formula, symmetry, case, functional, remark, result
orthorhombic Ca3FeN3(110), Cmcm, t_film = 12.8 Å, vdW-DF-cx, -, density of states within about 0.2 eV of the Fermi level 0.362 states/eV per atom; spin polarisation near the Fermi level 20.09 %; largest spin moment on one atom 2.188 μB
rhombohedral Zr3C2(11-20), R-3m, t_film = 9.9 Å, GGA-PBEsol, -, density of states within about 0.2 eV of the Fermi level 0.655 states/eV per atom
Ca2PtAu, P4/mmm, -, optB88-vdW, doubtful, density of states within about 0.2 eV of the Fermi level 0.413 states/eV per atom
tetragonal MnFe2Co3(110), P4/mmm, t_film = 8.0 Å, r²SCAN, -, density of states within about 0.2 eV of the Fermi level 0.512 states/eV per atom; largest spin moment on one atom 3.797 μB